rhombohedral Ag₉Al₅Ga (R3) by PET-OMAD-S (machine-learned potential) -> enthalpy of formation 0.00 eV per atom
orthorhombic Sn₃Si₆C (Imm2) by r2SCAN -> enthalpy of formation 0.37 eV per atom
tetragonal Ta₄N₃ (I4/mmm) by PET-MAD-S 1.6 (machine-learned potential) -> enthalpy of formation -1.04 eV per atom
LiZrCu4 (F-43m) by BLYP -> enthalpy of formation -0.15 eV per atom
trigonal TaV₂S₄Se₂ (P3m1) by r2SCAN-L (remark: doubtful: it includes the strain energy of another functional's geometry) -> enthalpy of formation -0.93 eV per atom
TaRuCoAl9 (R3) by SOGGA (remark: doubtful: it includes the strain energy of another functional's geometry) -> enthalpy of formation -0.23 eV per atom
orthorhombic Tl₂Mn₃Se₄ (Fmmm) by LDA (remark: not the ground state; doubtful: it includes the strain energy of another functional's geometry) -> enthalpy of formation -0.14 eV per atom
orthorhombic Ti₃VC₃ (Cmcm) by SOGGA -> enthalpy of formation -0.76 eV per atom